Calculated properties

VW3Pd2 (space group P4mm, No. 99); r²SCAN; transverse wave speed cT in a polycrystalline solid: 1.682 km s⁻¹; θD^el: 230.1 K